DFT results

[r2SCAN ΔSCF on r2SCAN+rVV10 geometries] chlorinated α-Al2O3(0001), with 5.1 terminal Cl and 5.1 bridging OH per nm², Al atom (in C4H10AlO; bonded to O and C, and to 3 O of the surface) of the adsorbed product of the step O-H* + AlMe2(OiPr) → O-AlMe(OiPr)* + CH4, coverage 0.73 per nm² (remark: its lab check passed, but had no case like this; its calibration, in a metal, may not carry over; the product may have lower forms): core-level Al 2p3/2 binding energy (from the vacuum level of the adsorbate-free surface, calibrated to one measured line) = 81.23 eV
[RPBE ΔSCF on r2SCAN+rVV10 geometries] bare Al(111), Al atom (in AlCl2; bonded to 2 Cl, and to 2 Al of the surface) of the adsorbed product of the step AlCl3 → AlCl2* + Cl*, coverage 0.91 per nm² (remark: its lab check passed, but had no case like this; the product may have lower forms): core-level Al 2p3/2 binding energy (from the Fermi level, calibrated to one measured line) = 73.40 eV, core-level Al 2p3/2 binding-energy shift (relative to the substrate's own line) = 0.76 eV